crystal, case, functional, Ta 5d character of the orbital vacated on vertical ionization [%], Cl 3p character of the orbital vacated on vertical ionization [%], portion of the vertically ionised orbital falling outside the shells occupied in the free atoms [%], rms radius of the hole orbital for vertical ionization [Å]
gaseous TaCl4, name: tantalum tetrachloride, ωB97M-V//ωB97X-D3(BJ), 65, 26, 6, 1.7
gaseous TaEtCl3, name: trichloro(ethyl)tantalum, ωB97M-V//ωB97X-D3(BJ), 73, 17, 5, 1.6